Computed values

Au$_2$U (P6/mmm) / r²SCAN (remark: not the ground state) / net magnetic moment μ 0.88 μ_B/atom
CsTe$_2$Ti (001) (C2/c), 11.8 Å thick / r2SCAN+D3(BJ) / net magnetic moment μ 0.25 μ_B/atom
FeRh$_4$ (101) (I4/mmm), 7.9 Å thick / HSE (remark: not the ground state) / net magnetic moment μ 0.93 μ_B/atom
CoO$_2$Pd delafossite (11-20), 8.4 Å thick / LDA / net magnetic moment μ 0.12 μ_B/atom
CoCu$_3$Ni (R3m) / AM05 / net magnetic moment μ 0.31 μ_B/atom
FeSi, (110) film, approx. thickness 14 Å, Mn instead of the outermost Fe / r²SCAN / net magnetic moment μ 0.35 μ_B/atom
Al$_6$Cu$_3$Mn (11-20) (P3m1), 6.1 Å thick / r²SCAN / net magnetic moment μ 0.36 μ_B/atom
CoPdPt2Cu10 (Pm) / LDA / net magnetic moment μ 0.11 μ_B/atom
Fe$_3$SiY$_2$ (10-10) (P6$_3$/mmc), 4.4 Å thick / GGA-PBEsol / net magnetic moment μ 0.96 μ_B/atom
Al$_4$Mn, (110) film, thickness ≈ 9 Å, indexed as {210} in the underlying cubic cell, Tl substituted for the outermost Al / r²SCAN / net magnetic moment μ 0.47 μ_B/atom
AlCoIrPt (P4mm) / SCAN+rVV10 / net magnetic moment μ 0.63 μ_B/atom
FeO$_3$Pb (R-3) / OFR2 / net magnetic moment μ 0.40 μ_B/atom